Computed values

At the binary-encounter-Bethe (BEB) theory on G0W0 levels//ωB97X-D3(BJ) level, gaseous InBr2I (name: dibromoiodoindium) (remark: this method missed its lab check) shows a peak electron-impact TICS of 17.5 Å².
According to r²SCAN+rVV10, a slab model of the monoclinic ZrO2 (-111) surface (P21/c, free-standing, 3 cation layers) (with 4 adsorbed H2O per face in a 44 Å² surface unit cell) (remark: not checked against measurements; some molecules are loosely bound and turn easily; sensitive to the arrangement of H) has an absolute electrostatic potential energy difference between the vacuum regions on either side of the slab of 0.05 eV and an ionization energy shift with respect to the bare film (referenced to the bulk band edge, average of both faces) of -1.54 eV.
At the RPBE//rev-vdW-DF2 level, hfac loss from SiOC(CF3)(CHC(CF3)(O))* to give Si* and hfac* on Ir(100) (hfac: hexafluoroacetylacetonate) (remark: not checked against measurements) shows a reaction energy for separately adsorbed reactants and products of -0.25 eV.
According to HSE06, tantalum on the hafnium site in ordered Hf0.5Zr0.5O2 (P2_1) (atomically ordered alloy) (remark: a further charge may be stable; the carriers may be the host's own; a charge may not be stable; this method missed its lab check) has a lowest stable charge state of -5 e.
According to RPBE//rev-vdW-DF2, the reaction CH3C(O)CHC(CH2)O* → CH2C(O)CHC(CH2)O* + H* on Sc/Si-terminated ScSi(010) (axes c < a < b) (remark: not checked against measurements) has a reaction energy for separately adsorbed reactants and products of 0.09 eV.
At the PBE0-D3(BJ)//ωB97X-D3(BJ) level, the gas-phase ion-pair formation e⁻ + YCl2(NHtBu) → YCl2⁻ + NHtBu⁺ (rearranged) + e⁻ (remark: not checked against measurements) shows a 0 K thermochemical threshold energy of 7.57 eV.
At the DD-PBE0 on HSE06 geometries level, the silicon–carbon complex (Si_C–C_i) in 4H-SiC (P6_3mc) (4H polytype, charge +1, spin 1/2, on the quasi-cubic site of C, about Cs symmetry, nucleus: Si with 4 C at 1.85 to 1.88 Å, 2.76 Å from the atom with the most spin, mean of 2 alike) (remark: this charge is never the stable one; the isotropic part lacks core polarization) shows a ²⁹Si isotropic hf coupling (A_xx + A_yy + A_zz)/3 of -88.5 MHz and a ²⁹Si anisotropic HFCC A_aniso (A∥ = A_iso + 2A_aniso) of -8.46 MHz.
At the r²SCAN with a full core hole level, an O atom (neighbours In at 2.04 Å (which has 5 O), In at 2.06 Å (6 O), In at 2.10 Å (5 O); 2.69 Å from the defect) at an O vacancy (charge 0; the missing O was bonded to 3 In and 1 Ga; nearest metals In at 1.7 Å, Ga at 1.8 Å, In at 2.2 Å, In at 2.6 Å and Ga at 3.0 Å) in amorphous In-Ga-O with In:Ga = 1:1 (spectrum broadened by 1 eV, photon energies calibrated using the experimental ZnO peak) (remark: such values missed their lab check; a learned potential made the glass) shows a X-ray absorption onset E_onset at the O K edge (0.25 Mb criterion) of 531.42 eV, a centre of gravity of the oxygen K-edge X-ray absorption spectrum over 528–548 eV of 538.81 eV, a photon energy of the 1st of 3 absorption maxima at the oxygen K edge of 532.8 eV, a photon energy of O K-edge absorption peak 2 of 3 of 539.2 eV and an E_peak (O K-edge absorption, peak 3 of 3) of 546.2 eV.
At the PBEsol ΔSCF on r²SCAN+rVV10 geometries level, a C atom (in C6H14O2Ti; bonded to H, O and 2 C; C-O 1.42 Å, C-C 1.52 Å) of the adsorbed product of the step O-H* + O-Ti(OiPr)3* → (O)2Ti(OiPr)2* + iPrOH (earlier: Ti(OiPr)4 binds at O-H and loses OiPr as iPrOH) on hydroxylated monoclinic HfO2(-111) surface (2.3 terminal OH/nm², 2.3 bridging OH/nm²) (adsorbate coverage of 0.76 per nm²) (remark: its lab check passed, but had no case like this; the product may have lower forms) shows a C 1s BE (vs. E_vac of the adsorbate-free surface, one-point calibration to experiment) of 291.65 eV.
At the r²SCAN+rVV10 level, a 6-atom Rh cluster on bare monoclinic WO3(001) (lowest heaped or upright form) shows a shortest Rh-Rh distance in the cluster of 2.38 Å, a shortest distance to a surface O atom of 2.05 Å, a cluster net charge from Bader analysis of 1.61 e, a net spin magnetization of the cluster by Hirshfeld partitioning of 7.6 μ_B and an adhesion energy relative to the free cluster frozen in its supported geometry (positive = bound) of 7.08 eV.
According to HSE06 on r²SCAN geometries, interstitially incorporated Ni in amorphous HfSiO4 (energetically preferred site of each cell, arithmetic mean over cells) (remark: not checked against measurements; a learned potential made the glass) has a (+2/+1) level relative to the valence band maximum of 3.01 eV, a (+1/0) level relative to the valence band maximum of 4.58 eV and a (0/-1) level relative to the valence band maximum of 4.71 eV.
At the binary-encounter-Bethe (BEB) theory on Hartree-Fock orbitals with an ωB97M-V threshold level, gaseous SnFI3 (name: fluorotriiodotin) (remark: this method missed its lab check) shows a peak electron-impact TICS of 18.3 Å².